amorphous InGaZnO4 with 6.9 OH per nm², C atom (bonded to 3 H and In; C-In 2.18 Å) of intact adsorbed (3-dimethylaminopropyl)dimethylindium, coverage 0.86 per nm² by HSE06 ΔSCF on r2SCAN+rVV10 geometries (remark: its lab check passed, but had no case like this; one small patch, and a learned potential made the glass; the surface is metastable, as it has a lower form; partly dissociated, with a bond stretched by over 18%; a bond of the surface opens) → BE(C 1s) relative to E_vac of the surface prior to adsorption (single-line experimental calibration) 288.20 eV
hydroxyl-terminated monoclinic HfO₂ (1̄11) (terminal OH: 2.3 nm⁻², bridging OH: 2.3 nm⁻², H₂O: 2.3 nm⁻²), C atom (in C12H33HfN4; bonded to 3 H and N; C-N 1.47 Å) of reacted Hf(NEtMe)4 (turned into C12H33HfN4 (with H from the slab, on Hf and O)), surface coverage 0.76 nm⁻² by PBEsol ΔSCF on r2SCAN+rVV10 geometries (remark: its lab check passed, but had no case like this; other products may be lower) → BE(C 1s) relative to E_vac of the surface prior to adsorption (single-line experimental calibration) 290.68 eV
hydroxylated monoclinic ZrO2(-111), with 4.5 bridging OH per nm², C atom (bonded to 3 H and N; one of 6 alike) of intact adsorbed HfCp(NMe2)3, coverage 0.75 per nm² by HSE06 ΔSCF on r2SCAN+rVV10 geometries (remark: its lab check passed, but had no case like this; partly dissociated, with a bond stretched by over 18%; at best metastable, as a reacted form is lower; a bond of the surface opens) → BE(C 1s) relative to E_vac of the surface prior to adsorption (single-line experimental calibration) 289.65 eV
bare (0001)-oriented ruthenium surface, C atom (bonded to 2 H, N and C; C-N 1.47 Å, C-C 1.53 Å; one of 3 alike) of intact adsorbed Zr(NEtMe)4, surface coverage 0.63 nm⁻² by RPBE ΔSCF on r2SCAN+rVV10 geometries (remark: its lab check passed, but had no case like this) → E_B(C 1s) (E_F = 0, calibrated to one experimental line) 285.34 eV